HSE06-D3(BJ)//r2SCAN+rVV10 with a ωB97M-V cluster correction gives the etch step (*O)3Si(OH) + HF(g) + H2O(g) → (*O)3SiF + H2O(g) + H2O(g) (HF replacing OH, with H2O as the proton's relay) on α-quartz SiO2(10-10) surface with 7.6 vicinal Si-OH groups per nm² (1.31 nm² cell) (remark: not checked against measurements) a co-adsorption energy of both molecules before reaction (negative if bound) of -1.25 eV, a reaction energy (from the separated reactants to the separated products) of 0.05 eV, a reaction energy (from the separated reactants to the adsorbed products, before desorption) of -1.33 eV and a desorption energy of both gaseous products of 1.38 eV.